[BEEF-vdW] Ti2TaMo3 (P4mm) (remark: doubtful: it includes the strain energy of another functional's geometry): formation energy = -0.1 eV/atom
[DFT (r2SCAN)] Ag3TaSSe3 (R3m): bulk modulus = 22 GPa
[r2SCAN+D3(BJ)-ATM] Ir2PdSn4(10-11) (R-3m), thickness t = 10.8 Å: calculated band gap = 0.0 eV
[HLE17] La2Pd6Al (R-3m): calculated band gap = 0.0 eV